Calculated properties

Crystal  Space group  System  Method  Remark  Result
CsGaHg₂Se₄  -  (001)-oriented film, about 9 Å thick (on the ordered crystal's own axes), with Zn for the outermost Hg  HSE06 hybrid DFT  -  electron affinity 3.62 eV
Mg₇Sb  Fm3̄m, No. 225  substitutional cadmium impurity at the magnesium site (next to 12 Mg), 1 in 28  DFT (PBEsol)  -  density of states within about 0.4 eV of the Fermi level 0.384 states/eV per atom
Cr3MnGa2  P4mm  Al substituting for Ga (next to 6 Cr, 4 Ga and 4 Mn), 1 in 8  MGGAC  -  density of states within about 0.4 eV of the Fermi level 0.710 states/eV per atom
GePtRh(110) surface  F4̄3m, No. 216  10.1 Å film  r2SCAN meta-GGA  -  density of states within about 0.2 eV of the Fermi level 0.445 states/eV per atom
celestine (O₄SSr)  Pnma, No. 62  (001) surface, 10.3 Å film  HSE06 hybrid DFT  -  calculated smallest direct gap 6.834 eV
Fe₂Pd₅Pt₂  C2/m, No. 12  -  PBEsol+DMFT  -  largest lasting moment of a d shell in the paramagnet 2.898 μB; largest instantaneous moment of a d shell 3.032 μB
AsGa₂P  P1, No. 1  neutral arsenic-on-phosphorus antisite (site 2 of 4), 32-atom cell, from the pure elements  r2SCAN+D4  -  formation energy 0.15 eV
Ga₃Y₄Zn  Pmm2, No. 25  -  GAM  -  density of states within about 0.4 eV of the Fermi level 1.073 states/eV per atom
Rh₃W(100) surface  I4/mmm, No. 139  3.8 Å film  r2SCAN meta-GGA  -  mean distance to the nearest neighbour 2.523 Å; distance between the film's outermost nuclei 3.010 Å; shortest distance between two atoms 2.466 Å
Na₂O₁₃Ti₆  C2/m, No. 12  substitutional cadmium impurity at the sodium site, 1 in 4  DFT-LDA  -  net spin moment of the cell 1 μB; largest spin moment on one atom 0.211 μB
B2 ScZn(110) surface  -  11.7 Å film  r2SCAN meta-GGA  -  work function 3.94 eV
BPd₂(010) surface  Pnnm, No. 58  7.6 Å film  HSE06 hybrid DFT  -  work function 4.53 eV
TeY₅  -  (110)-oriented film, about 13 Å thick, with Sc for the outermost Y  vdW-DF-cx  -  work function 2.42 eV
Al₅Au₅Sr₂  Pmmm, No. 47  substitutional silver impurity at the gold site (next to 6 Al), 1 in 10  r2SCAN meta-GGA  -  substitution energy 0.74 eV
PtSSe₃Zr  Cm, No. 8  nanosheet, 1 layer  HSE06+D3  -  electron effective mass 0.38 m_e
Nb₅Si₃  Fmmm, No. 69  substitutional gold impurity at the niobium site (11-fold site), 1 in 20  TM  -  density of states within about 0.4 eV of the Fermi level 0.423 states/eV per atom
IrRh₆Sc  Fm3̄m, No. 225  -  DFT (PBEsol)  -  density of states within about 0.4 eV of the Fermi level 0.898 states/eV per atom
In₂NY₆  Fm3̄m, No. 225  -  r2SCAN meta-GGA  -  volume 25.5 Å³/atom
Hf₃Si₂  P4/mbm, No. 127  -  WC  -  density of states within about 0.4 eV of the Fermi level 0.669 states/eV per atom
Ag₅Au₆In  -  (001)-oriented film, about 12 Å thick ({110} on the underlying tetragonal axes), with Cu for the outermost Au  WC  doubtful  density of states within about 0.2 eV of the Fermi level 0.306 states/eV per atom
4H-I₂Pb  -  nanosheet, 2 layers  HSE06@PBE  -  electron affinity 3.64 eV
Ca₃Sr₄(110) surface  I4/mmm, No. 139  9.7 Å film  r2SCAN+SOC  -  calculated band gap 0.00 eV
AgAl₂Co(110) surface  Fm3̄m, No. 225  8.5 Å film  DFT (PBEsol)  -  surface energy 1.22 J/m2
Hg₂MgTe₄Zn  P4̄m2, No. 115  -  HSE06 hybrid DFT  -  calculated band gap 1.12 eV
Cr₂K₂O₇  C2/c, No. 15  neutral chromium monovacancy, 44-atom cell  r2SCAN+rVV10  -  net spin moment of the cell 6 μB; largest spin moment on one atom 1.700 μB
SrNiCuSi  P-6m2  Ag substituting for Cu, 1 in 8  r2SCAN meta-GGA  -  substitution energy 0.63 eV
Zr3Pt5  P4/mmm  Ti substituting for Zr (14-fold site), 1 in 12  HSE06 hybrid DFT  -  substitution energy 0.51 eV
CsKS₂  P6̄2m, No. 189  -  PET-OMAD-S (machine-learned potential)  -  bulk modulus 18 GPa
FSeTe  P1̄, No. 2  nanosheet, 3 layers  rVV10  -  mean distance to the nearest neighbour 2.436 Å; height between the outermost atoms 13.95 Å; mean spacing of the layers 5.241 Å
A15 GeMo₃  -  substitutional niobium impurity at the germanium site, 1 in 8  HSE06 hybrid DFT  -  density of states within about 0.4 eV of the Fermi level 0.436 states/eV per atom
GeLa₃Pt₃  P1̄, No. 2  substitutional zinc impurity at the germanium site, 1 in 4  SevenNet-0 (machine-learned potential)  -  substitution energy 0.43 eV
InAl2N3  Imm2  (010) surface, 14.6 Å film  TM  -  surface energy 2.44 J/m2